compound & space group & functional & remark & energy of mixing from Co5PtNi2 and Rh5PtNi2 in the Cm structure [meV/atom] \\
\hline
CoRh$_4$PtNi$_2$ & Cm, monoclinic & HSE06 & doubtful: it includes the strain energy of another functional's geometry & -40.00 \\